First-principles data

ZnSnP2 (P-4m2) was studied in GGA-PBE, where its softest optical mode frequency at q = 0 (negative if unstable) equals 79.84 cm^-1.
Within SevenNet-0 (machine-learned potential), InAu3O2 (Pmma) is found to have a softest optical mode frequency at q = 0 (negative if unstable) of 22.31 cm^-1.
Within MACE-MPA-0 (machine-learned potential), Li4MoCrO8 (Amm2) is found to have a softest optical mode frequency at q = 0 (negative if unstable) of 64.30 cm^-1.
CuAu-type Ga0.5In0.5As (at 1.5 GPa) was studied in GGA-PBEsol, where its softest optical mode frequency at q = 0 (negative if unstable) equals 53.76 cm^-1.